DFT results

Q: What does r²SCAN+rVV10 give for the band of the symmetric Mo-Cl stretch of Cl bonded to Mo (mixed with the Mo-S stretch of SH bonded to Mo; one mode per cell) at the reacting site after the step O-MoCl4* + H2S → O-MoCl3(SH)* + HCl (earlier: MoCl5 binds at O-H and loses Cl as HCl) on (101)-oriented alpha-cristobalite SiO$_{2}$ with 4.9 Q3 Si-OH surface sites per nm² (1.6 nm² supercell) (remark: the product may have lower forms)?
A: The average length of the stretching bonds is 2.267 Å, the Cartesian force constant of the bonded pair projected onto the bond axis is 12.9 eV/Å² and the participation of the named motion in the band is 62 %.